Crystal & Space group & System & Theory & Remark & Result \\
\hline
O(2×2)/Ru(0001) surface with hcp-site O at 1/4 ML coverage & - & surface Ru atom (bonded to O and 9 Ru, and to 2 C and W of the adsorbate; 0.9 Å below the adsorbate-free surface's top heavy atom; one of 3 alike) beside intact adsorbed W(CO)6, adsorption density 0.99 nm⁻² & r2SCAN on r2SCAN+rVV10 geometries & at best metastable, as a reacted form is lower & Bader charge of Ru (ground state) 0.33 e; Bader charge of Ru (with the core hole, counting its charge) 0.01 e \\
HZO (HfZrO$_{4}$) & Cmmm & titanium-on-zirconium substitution (Ti$_{\mathrm{Zr}}$) & DD-RSH-CAM & less sure for a partly filled d or f shell; this method missed its lab check & transition level above valence band (+1/0) 1.47 eV; transition level below conduction band (+1/0) 4.98 eV; transition level above valence band (0/-1) 4.02 eV; transition level below conduction band (0/-1) 2.43 eV \\
sinoite (disilicon dinitride oxide) & - & zinc-on-silicon substitution (Zn$_{\mathrm{Si}}$), spin magnetic moments of 2 and 1 μB in charge states 0 and -1, respectively, metastable in charge state -1 & r²SCAN & such values missed their lab check & effective phonon energy (charge 0, along the 0/-1 configuration coordinate) 41 meV; relaxation energy (charge -1, from the geometry of charge 0) 0.62 eV; Huang Rhys factor (charge -1, from the geometry of charge 0) 9.7; effective phonon energy (charge -1, along the 0/-1 configuration coordinate) 48 meV; emission width at 0 K (electron capture at charge 0) 0.50 eV \\
Cu$_{2}$O(100) with 5.6×10¹⁴ cm⁻² bridging OH (copper native oxide model) & - & reaction O-H* + MoCl5 → O-MoCl4* + HCl at a full inhibitor layer of aniline (bound by aniline + OH* → C6H6N* + H2O; 4.2 per nm²), less one molecule per cell,, at a gas pressure of 10 Pa, in a 1.43 nm² simulation cell & transition-state theory on optB88-vdW//r2SCAN+rVV10 & not checked against measurements; an unconfirmed saddle; the adsorbed precursor is ionized, so this holds only at about one per cell; with estimated vibrations & log10 of the net rate per site in s⁻¹, ignoring competing reactions (250 °C) 0.4; log10 of the net rate per site in s⁻¹, ignoring competing reactions (400 °C) 2.6; log10 of the net rate per site in s⁻¹, ignoring competing reactions (550 °C) 2.3 \\
a-InGaO (In:Ga = 3:1) & - & O atom (bonded to 3 In and 1 Ga; 2.84 Å from the defect) at an O vacancy (charge 0; the missing O was bonded to 1 In and 2 Ga; nearest metals Ga at 1.6 Å, Ga at 1.9 Å, In at 2.0 Å, Ga at 3.2 Å and In at 3.2 Å) & HSE06 on r2SCAN geometries & such values missed their lab check; a learned potential made the glass & quadrupole coupling C_Q of ¹⁷O -2.27 MHz \\
amorphous indium gallium zinc oxide with an atomic ratio of In:Ga:Zn = 1:3:2 & - & O atom (bonded to 1 Ga and 2 Zn; 2.44 Å from the defect) at interstitial H (charge -1; as H on metal; nearest metals Ga at 1.5 Å, Zn at 2.5 Å, In at 2.5 Å, Ga at 3.0 Å and Zn at 3.4 Å) & HSE06 on r2SCAN geometries & such values missed their lab check; a learned potential made the glass; usually not the lowest form at this charge & quadrupole coupling C_Q of ¹⁷O 6.82 MHz \\
SiH$_{3}$F* dissociation into SiH$_{2}$F* and H* on the Si-terminated C49-TiSi$_{2}$(021) surface (a < c < b) & - & - & harmonic transition-state theory on r2SCAN+rVV10//rev-vdW-DF2 & the same calculation in rev-vdW-DF2 missed its lab check on barriers & log10 of the forward rate constant in s⁻¹ (200 °C) 11.6; log10 of the forward rate constant in s⁻¹ (300 °C) 11.7; log10 of the forward rate constant in s⁻¹ (400 °C) 11.8; log10 of the backward rate constant in s⁻¹ (300 °C, per site at unit coverages) 2.5; log10 of the reaction probability per collision from the gas (300 °C) -1.0 \\
amorphous InGaZnO$_{4}$ quenched at 270 K/ps & - & In atom (with a share of the trapped electrons; neighbours O at 2.22, 2.24 and 2.36 Å; nearest metal Ga at 3.05 Å; 2.69 Å from the defect) at interstitial H (charge -1; as a hydroxyl; nearest metals Zn at 2.5 Å, In at 2.5 Å, In at 2.7 Å, Zn at 2.7 Å and Zn at 2.8 Å) & r²SCAN & a learned potential made the glass; the structure isn't a minimum in HSE06; it may ionize in a larger cell; metals trap two of the electrons, and in HSE06 such forms are almost never as stable as charge +1; includes a lasting rearrangement of the glass & gain of s electrons in the atom's sphere (relative to the same atom without the defect) 0.31 \\
anatase titanium dioxide & I4$_{1}$/amd & antimony-on-titanium substitution (Sb$_{\mathrm{Ti}}$), charge +1, atom: Ti with 6 O at 1.91 to 2.01 Å, 3.8 Å from the defect & r²SCAN & - & Bader charge of Ti (ground state) 2.33 e \\
gas-phase dissociative ionization e⁻ + ZrCl3(SMe) → ZrCl3 + SMe⁺ + 2 e⁻ & - & - & ωB97M-V//ωB97X-D3(BJ) & not checked against measurements & thermochemical threshold energy at 0 K 12.71 eV \\
amorphous indium gallium zinc oxide with an atomic ratio of In:Ga:Zn = 1:2:1 & - & O atom (bonded to 2 In and 1 Ga at 1.81 to 2.11 Å) (the higher in coupling of 2 such), melt-quench model no. 2, without defects & HSE06 on r2SCAN geometries & such values missed their lab check; a learned potential made the glass & quadrupole coupling C_Q of ¹⁷O 5.72 MHz \\
Mn(H$_{2}$PO$_{4}$)(H$_{2}$O)$_{5}$⁺ (aq) & - & octahedral, sextet, ligand bound by 1 phosphoryl O, protonated at phosphoryl O ×2; ligand, in any protonation state: phosphate & B3LYP-D4/C-PCM with no outer waters & - & bond length from Mn to the ligand's phosphoryl O 2.130 Å; shortest bond length from Mn to water 2.219 Å; longest bond length from Mn to water 2.249 Å \\
amorphous HfO$_{2}$ film surface with an areal OH density of 6.7/nm² & - & reaction O-H* + HfCp(NMe2)3 → O-Hf(C5H5)(NMe2)2* + HNMe2 (HfCp(NMe2)3 = (cyclopentadienyl)tris(dimethylamido)hafnium) at a full inhibitor layer of ethanol (bound by EtOH + OH* → C2H5O* + H2O; 5.9 per nm²), at a gas pressure of 10 Pa, in a 1.19 nm² simulation cell & transition-state theory on HSE06-D3(BJ)//r2SCAN+rVV10 & not checked against measurements; a surface atom is drawn up, over an unknown barrier; an unconfirmed saddle; one patch of a glass that a learned potential made; with estimated vibrations & Arrhenius activation energy of the reaction from the adsorbed state (250 °C) 2.47 eV; log10 of the rate constant of the reaction from the adsorbed state in s⁻¹ (250 °C) -15.7; log10 of the reverse rate constant in s⁻¹ (250 °C) 9.7; log10 of the reaction probability per collision (250 °C) -27.7 \\
Co/Si-terminated CoSi(100) with adsorbed SiI$_{2}$CH$_{2}$CHCH$_{2}$ & - & - & rev-vdW-DF2 & a pose with a barely broken bond is lower; some starts fell apart, so it may be short-lived & net Bader charge on the adsorbate -0.23 e; work function change on adsorption (one adsorbate per 1.17 nm²) 0.08 eV; highest harmonic wavenumber of the adsorbate 3072 cm-1 \\
a-InGaO (In:Ga = 2:1) & - & Ga atom (bonded to 5 O; to 4 O without the defect; 3.68 Å from the defect) at an O vacancy holding one H (charge +1; as H on metal; the missing O was bonded to 3 In and 1 Ga; nearest metals In at 2.1 Å, Ga at 2.1 Å, In at 2.4 Å, In at 2.6 Å and In at 3.3 Å) & r²SCAN & such values missed their lab check; a learned potential made the glass; the sign means little, as η is near 1 & quadrupole coupling C_Q of ⁷¹Ga -23.2 MHz; field-gradient asymmetry η 0.97 \\
the reaction Rh(cod)* → Rh(cyclo[CH2CH2CHCHCH2CHCHCH])* + H* on Rh(111) precovered with 4.0 N per nm² & - & 1.01 nm² cell, cod: 1,5-cyclooctadiene & RPBE//rev-vdW-DF2 & this method puts whole depositions too far uphill & reaction energy (each species adsorbed separately) 0.74 eV \\
vacuum-separated ZrO$_{2}$ (011) slab containing 8 cation planes and constructed from the non-centrosymmetric orthorhombic structure (space group Pca2_1) & - & bulk P along [001], HF surface density of 3 per 38 Å² on each of the two faces & PBEsol on r2SCAN+rVV10 geometries & not checked against measurements; includes the effect of the field from its faces' net charge; rough, as the bare film leaves this phase & energy change from the bare film (per HF taken up, negative if favorable) -1.512 eV \\
MoF$_{6}$ adsorbed on amorphous Al$_{2}$O$_{3}$ (F: 7.2 nm⁻²) & - & coverage 0.90 per nm², reacted: MoOF6 (with O from the surface, on Al) & rev-vdW-DF2//r2SCAN+rVV10 & not checked against measurements; one small patch, and a learned potential made the glass; the surface is metastable, as it has a lower form; other products may be lower & reactive adsorption energy from the gas (negative if exothermic) -2.10 eV \\
180° wall between polar domains on the (21$\bar{3}$0) plane of wurtzite Ga$_{0.565}$Sc$_{0.435}$N & - & an IDB* broken by a kink at every 2.5 cells, which steps forward by shifting these kinks along, for one random draw of 216 sites with no configurational averaging & r2SCAN+rVV10 & not checked against measurements & wall energy 223 mJ/m² \\
4H-silicon carbide & P6$_{3}$mc & chlorine–hydrogen defect pair (Cl$_{\mathrm{C}}$–H$_{\mathrm{i}}$), 4H polytype, charge +1, spin 1/2, on the quasi-cubic site of C, about C1 symmetry, nucleus: Si with 3 C at 1.83 Å, 1 Cl at 2.51 Å and 2 Si at 2.61 to 2.62 Å, with the most spin & r2SCAN on HSE06 geometries & the isotropic part lacks core polarization & isotropic ²⁹Si hyperfine coupling a -160 MHz; axial ²⁹Si hyperfine coupling b (A∥ = a + 2b) -49.3 MHz \\
the reaction Al(CH3)2Cl* → Al(CH3)2* + Cl* on Mo(321) & - & - & rev-vdW-DF2 & this method puts whole depositions too far uphill & reaction energy (each species adsorbed separately) -0.66 eV \\
interstitial O in a stack of a-SiO$_{2}$ between W(110) electrodes, O-enriched by 1.8 per nm² & - & N = 8.8×10¹³ cm⁻², 1.2 Å from the electrode's outermost plane at interface 1 & r²SCAN & one site in one model; only its sign was checked against measurements & shift of the electron barrier (positive if the effective work function rises) 0.08 eV \\
Ti$_{2}$PbC MAX phase & - & at the r2SCAN equilibrium geometry & GGA-PBEsol & - & product ρλ of resistivity and mean free path (constant mean free path, along a) 9.81 ×10⁻¹⁶ Ω m²; product ρλ of resistivity and mean free path (constant mean free path, along c) 34.0 ×10⁻¹⁶ Ω m²; product ρλ of resistivity and mean free path (constant mean free path, from the conductivity's mean over directions) 12.9 ×10⁻¹⁶ Ω m² \\
180°-twisted (antiparallel) PtS$_{2}$ bilayer whose stacking slides from AbC AcB to AbC BaC & - & under +2% biaxial strain, stacking listed bottom to top, anions in uppercase & HSE06-D3(BJ) on r2SCAN+rVV10 geometries & not checked against measurements & change in the electrostatic potential step (vacuum above minus below) -194.9 mV; switchable 2D polarization (half the magnitude of the change in the vertical dipole per area) 0.863 pC/m \\